DFT results

We ran r2SCAN+D3(BJ) on tetragonal As3 Ga2 In3 Sb2 in #119 (remark: doubtful: it includes the strain energy of another functional's geometry) and found that its E_f is -0.28 eV/atom.
When cubic Ba1 Li1 O6 Ru1 Sr1 in #216 is calculated with MACE-MPA-0 (machine-learned potential), the G_H is 39.43 GPa, the E_VRH is 102.7 GPa, the c11 is 121.5 GPa, the c12 is 69.27 GPa, the c44 is 51.99 GPa and the polycrystalline Poisson's ratio ν (Hill average) is 0.302.
When NbZn2Tl in P4/mmm is calculated with DFT-PBEsol, the density of states within about 0.2 eV of the Fermi energy is 0.255 states/eV per atom, the mean Fermi velocity ⟨v_F⟩ is 6.340 10⁵ m/s, the G_H is 66.73 GPa, the E_VRH is 169.9 GPa, the c11 is 202.8 GPa and the c12 is 104.5 GPa.
We ran GW (G₀W₀@r2SCAN) on triclinic H1 K1 P1 in #1 (-1.5% uniaxial strain along [100]) and found that its computed minimum direct band gap is 3.677 eV.